formula; case; theory; highest occupied level relative to vacuum on the atom side [eV]; ε_LUMO relative to E_vac on the atom's side [eV]
one Ga atom on free-standing monolayer 1H-WSe2 with a vacancy of one W and three of its Se neighbours (cut from the upper face); where it lands from above, in a periodic sheet of 77 atoms; r2SCAN+rVV10; -4.88; -4.47